{"formula": "magnesium cadmium zinc oxide (Mg3CdZn2O6)", "sg": "C222", "case": "neutral Zn-site vacancy, 48-atom cell", "xc": "BLYP+D3", "total spin moment ms of the cell [μB]": 2, "maximum local spin moment [μB]": 0.430}
{"formula": "Cu2CdSiS3Se(010) slab", "sg": "Cm", "case": "3.9 Å film", "xc": "DFT-r2SCAN", "ionization potential (IP) [eV]": 5.82}
{"formula": "Ir-Rh compound Ir5Rh4", "sg": "Immm", "case": "(001) surface, 22.8 Å film", "xc": "DFT-r2SCAN", "electronic DOS in a window of about ±0.2 eV centered on the Fermi energy [states/eV per atom]": 1.093}
{"formula": "iridium palladium silicide (Ir2PdSi2)", "sg": "P4/mbm", "xc": "DFT-r2SCAN", "a-axis lattice constant [Å]": 7.018, "cell parameter along the c axis [Å]": 2.776}